Calculated properties

lithium lanthanum antimonide (Li<sub>3</sub>LaSb<sub>2</sub>) [P-3m1] / PET-OMat-S (machine-learned potential) / volume: 23.2 Å³/atom
CrCo<sub>5</sub> intermetallic [P4/mmm] / MACE-MPA-0 (machine-learned potential) / volume: 10.8 Å³/atom
Hf3Si [I-4] / DFT-HSE06 / volume: 20.1 Å³/atom
NbCr<sub>4</sub>Mo<sub>5</sub> intermetallic [P4/mmm] / DFT-r2SCAN / volume: 14.2 Å³/atom